{"compound": "B2LuRh3", "space_group": "P6/mmm, #191", "system": "(11-20) top surface, current in that plane and perpendicular to [0001], single crystal with fully diffuse surfaces", "method": "r²SCAN + a Boltzmann size-effect model", "remark": "not checked against measurements; its bulk resistivity comes from a calculation that missed its lab check", "line resistivity at 295 K (5 nm CD, aspect ratio 1) [μΩ-cm]": 173, "line resistivity at 295 K (10 nm CD, aspect ratio 1) [μΩ-cm]": 131, "line resistivity at 295 K (20 nm CD, aspect ratio 1) [μΩ-cm]": 109}